Simulation summary

AuIn2 [P4/mmm] by GGA-PBEsol -> density of states within about 0.2 eV of the Fermi energy 0.336 states/eV per atom, direction-averaged ω_p 6.908 eV, free-carrier plasma energy in the ab plane 7.099 eV, ω_p ∥ c 6.508 eV, ⟨ρλ⟩ (orientational average) 12.04 10⁻¹⁶ Ω m², in-plane ρλ product 11.71 10⁻¹⁶ Ω m²
HfAl2 [Cmmm] by r2SCAN meta-GGA -> density of states within about 0.2 eV of the Fermi energy 0.293 states/eV per atom
CuPtW2 [P4/mmm] by DFT-LDA (remark: doubtful) -> density of states within about 0.2 eV of the Fermi energy 0.774 states/eV per atom, average Fermi velocity 3.746 10⁵ m/s
hexagonal MoP by MS2 -> density of states within about 0.2 eV of the Fermi energy 0.387 states/eV per atom, average Fermi velocity 6.204 10⁵ m/s